Computed values

LDA predicts that LaLiH2F2 [R3m, No. 160] (at 8 gigapascals) has a computed band-gap energy of 2.43 eV.
GGA-PBEsol gives a 2D sheet of AlCl3 a computed band-gap energy of 5.58 eV.
LAK gives GaAlSb2 [R3m, No. 160] (-1% (0001) biaxial strain) a computed band-gap energy of 1.00 eV.
PBE+D3 gives GaN [P-6m2, No. 187] a computed band-gap energy of 0.00 eV. As measured, GaN (P63mc) has a band gap of 3.39 eV (bulk).
HSE06+D3(BJ) gives vacancy-ordered double perovskite Rb2PdI6 (uniaxial [111] strain of -1.5%) a computed band-gap energy of 0.32 eV.
HSE06@PBE gives MgCd2ZnO4 [Cm, No. 8] a computed band-gap energy of 1.85 eV.
optB88-vdW predicts that ZrTiNb2N4 [R3m, No. 160] ((0001) plane strained biaxially by +2%, remaining dimensions unchanged) has a computed band-gap energy of 0.00 eV.
GGA-PBEsol predicts that LiFe6Ga4 [R-3m] (-1.5% biaxial strain in the (0001) plane) has a computed band-gap energy of 0.00 eV.
PBE+D3 predicts that AlGa3N4 [Pmm2, No. 25] has a computed band-gap energy of 1.41 eV. As measured, Al0.25Ga0.75N (alloy, amorphous) has an optical gap of 4.1 eV (film, from transmission cutoff near 300 nm, UV-visible transmission).
GGA-PBE predicts that BiScO3 [R3c] has a computed band-gap energy of 3.11 eV.
GGA-PBE gives CrTiC2 [R-3m, No. 166] (remark: doubtful) a computed band-gap energy of 0.00 eV.
GW (G₀W₀@PBE) gives cubic LaAlO3 [Pm-3m] (+3% uniaxial strain along [111], other dimensions held) a computed band-gap energy of 4.71 eV. Experimentally, unstrained LaAlO3 (amorphous) has a band gap of 5.6 eV.
GGA-PBEsol gives WMn [Pm-3m, No. 221] (remark: not the ground state) a computed band-gap energy of 0.00 eV.
GW (G₀W₀@PBE) gives ScGaN2 [P3m1, No. 156] a computed band-gap energy of 3.08 eV.
PBE+D3(BJ) predicts that TiReS2Se2 [P-6m2, No. 187] (-1.5% (0001) biaxial strain) has a computed band-gap energy of 0.00 eV.
r²SCAN predicts that Si2GeSn [P3m1] (-0.75% uniaxial strain along [1-100]) has a computed band-gap energy of 0.00 eV.